Simulation summary

compound	case	functional	remark	ΔE_seg,FS from substitutional bulk Ir, solute in as-cleaved position, negative if bound [eV]
fcc Ir Σ7 (321)[-111] symmetrical tilt boundary containing Ti	0.83 nm² per solute atom	DFT-r2SCAN	not checked against measurements	0.22